First-principles data

Task: estimate the DFT (PBEsol) result for Ba₃NiGe₂O₈ (P3̄m1, No. 164).
Answer: a-axis lattice constant 5.654 Å and unit-cell parameter c 7.331 Å

Task: estimate the r2SCAN meta-GGA result for sulfur at the nitrogen position (S_N) (next to 3 Mo and 2 Zr) in ZrMoN₂ (P6̄m2, No. 187) (1 of 16 replaced).
Answer: a-axis lattice constant 3.673 Å, unit-cell parameter c 4.532 Å, mean dopant-site bond length (CN = 5) 2.417 Å and change in cell volume per atom 3.300 %

Task: estimate the r2SCAN meta-GGA result for lithium at the magnesium position (Li_Mg) in MgTe₂ (Pnnm, No. 58) (1 of 16 replaced).
Answer: a-axis lattice constant 5.815 Å, lattice constant b 7.143 Å, unit-cell parameter c 4.389 Å, mean dopant-site bond length (CN = 6) 2.942 Å and change in cell volume per atom -0.527 %

Task: estimate the r2SCAN meta-GGA result for indium at the zinc position (In_Zn) (site 2 of 3) in Y₆Zn₅Sn (C2/m, No. 12) (1 of 10 replaced).
Answer: a-axis lattice constant 8.851 Å, lattice constant b 15.37 Å, unit-cell parameter c 5.116 Å, mean dopant-site bond length (CN = 8) 3.186 Å and change in cell volume per atom 1.393 %